Computed values

Cu2Sn [P63/mmc] / r²SCAN / density ρ: 8.70 g/cm³ / decomposition energy ΔEd (compound minus competing phases): 217 meV atom⁻¹ / energy of cohesion: 3.47 eV/atom / N(EF): 0.28 per eV per atom
V2Mo2O11 [Pnma] / r2SCAN+U / density ρ: 3.45 g/cm³ / decomposition energy ΔEd (compound minus competing phases): 19 meV atom⁻¹
Ca15ZnAl24O52 [R3m] / r²SCAN / density ρ: 2.65 g/cm³ / decomposition energy ΔEd (compound minus competing phases): 48 meV atom⁻¹ / energy of cohesion: 6.14 eV/atom
BiO19Ta7 [P-6c2] / r²SCAN / density ρ: 8.78 g/cm³ / decomposition energy ΔEd (compound minus competing phases): -10 meV atom⁻¹ / energy of cohesion: 7.10 eV/atom
Ca5P8 [C2/m] / r²SCAN / density ρ: 2.55 g/cm³ / decomposition energy ΔEd (compound minus competing phases): -42 meV atom⁻¹ / energy of cohesion: 3.98 eV/atom
InSb2Se [P4/mmm] / GGA-PBEsol / density ρ: 6.81 g/cm³ / decomposition energy ΔEd (compound minus competing phases): 76 meV atom⁻¹ / N(EF): 0.49 per eV per atom
ordered Ba0.5Sr0.5O [R-3m] / r²SCAN / density ρ: 5.57 g/cm³ / decomposition energy ΔEd (compound minus competing phases): 23 meV atom⁻¹ / energy of cohesion: 5.22 eV/atom
CdRh2O4 [Fd-3m] / r2SCAN+U / density ρ: 7.46 g/cm³ / decomposition energy ΔEd (compound minus competing phases): -52 meV atom⁻¹